Simulation summary

Sc$_2$MnAlC (C2/m, no. 12) was studied in PBEsol, where its cell volume per atom equals 14.9 Å³ per atom.

Within HSE06, LaGa$_3$ (C2/m, no. 12) is found to have a DOS near E$_F$ (about ±0.2 eV) of 0.164 states/eV per atom.

Within WC, a (001) slab of Pb$_3$S$_2$Br$_2$ (about 8 Å thick (on the ordered crystal's own axes)) is found to have an electron affinity χ of 3.61 eV.

a (110)-oriented BaSrSi surface (F$\bar{4}$3m, no. 216) (13.6 Å film) was studied in r2SCAN+SOC, where its ionization energy equals 2.63 eV.

a (11$\bar{2}$0)-oriented NiGeO$_3$ surface (R$\bar{3}$, no. 148) (7.4 Å film) was studied in HSE06, where its ionization energy equals 8.01 eV.

A sheet of Mg2VI6 (P-31m) (1 layer) was studied in r2SCAN+D3(BJ), where its E$_{form}$ equals -1.28 eV atom⁻¹.

The (10-11) surface of Ti4C (R-3m) (5.1 Å film) was studied in r2SCAN, where its DOS near E$_F$ (about ±0.2 eV) equals 1.035 states/eV per atom.

Within HSE06, the (100) surface of RbAgO2 (Cmcm) (11.6 Å film) is found to have a calculated minimum direct band gap of 2.647 eV.

CsClF$_6$ (R$\bar{3}$, no. 148) was studied in SevenNet-l3i5 (machine-learned potential), where its E$_{form}$ equals -1.28 eV atom⁻¹.

Sc_{Mo} (site 2 of 2) in WTiMo2S8 (Pmm2, No. 25) (1 out of 4) was studied in rVV10, where its DOS near E$_F$ (about ±0.4 eV) equals 0.306 states/eV per atom.

Within PBEsol, GdYCuO4 (Cmcm) is found to have an average bond length from Y to its 4 closest atoms of 2.226 Å.

Cr substituting for Sn in a sheet of WSnS4 (1 in 6) was studied in r2SCAN (remark: doubtful), where its DOS near E$_F$ (about ±0.4 eV) equals 0.276 states/eV per atom.

LuAuAl (P31m, no. 157) was studied in HISS, where its DOS near E$_F$ (about ±0.4 eV) equals 0.378 states/eV per atom.

Within HSE06, a (110)-oriented Hf$_2$ZrC$_3$ surface (I4/mmm, no. 139) (9.3 Å film) is found to have an E$_{vac}$ − E$_F$ of 4.07 eV.

The Sb$_{\mathrm{P}}$ defect in RbPS$_3$ (Immm, no. 71) (1 in 8) was studied in r2SCAN, where its energy of substitution equals 1.25 eV.

Within r2SCAN, Ni$_9$ZnGa$_2$ (P4/mmm, no. 123) is found to have a DOS near E$_F$ (about ±0.4 eV) of 0.728 states/eV per atom, a spin polarisation near the Fermi level of -52.61 % and a largest local magnetic moment (spin contribution) of 0.500 μ_B.

BaSiGe (Amm2, no. 38) was studied in LDA (remark: doubtful: it includes the strain energy of another functional's geometry), where its formation energy referenced to the P6/mmm phases of BaSi$_2$ and BaGe$_2$ equals 27.07 meV atom⁻¹.

The Cd$_{\mathrm{Al}}$ defect in Ga$_2$AlN$_3$ (Cc, no. 9) (1 in 6) was studied in r2SCAN+rVV10 (remark: doubtful: it includes the strain energy of another functional's geometry), where its energy of substitution equals 6.18 eV.

Within PBEsol, the V$_{\mathrm{Ta}}^{0}$ defect in TaNbRu$_4$Co$_2$ (P4/mmm, no. 123) (32-atom cell) is found to have a DOS near E$_F$ (about ±0.4 eV) of 1.229 states/eV per atom.

The (100) surface of PtSnSe (Pca21) (12.5 Å film) was studied in r2SCAN, where its ionization energy equals 4.75 eV.

Within HSE06, the V$_{\mathrm{Fe}}^{0}$ defect in RuFeP$_4$ (P2/m, no. 10) (24-atom cell, from the pure elements) (remark: doubtful: it includes the strain energy of another functional's geometry) is found to have a defect formation enthalpy ΔH$_f$ of 3.90 eV.

A (001) slab of La$_3$Ag$_2$Al$_4$ (about 8 Å thick (on the ordered crystal's own axes), with Mg for the outermost Al) was studied in HSE06, where its E$_{vac}$ − E$_F$ equals 3.26 eV.

Within HSE06, the (010) surface of Sr5AgO6 (C2/m) (10.5 Å film) is found to have a DOS near E$_F$ (about ±0.2 eV) of 0.341 states/eV per atom.

Within TM, Pd$_2$AgCu$_3$ (P4/mmm, no. 123) is found to have a DOS near E$_F$ (about ±0.2 eV) of 0.248 states/eV per atom.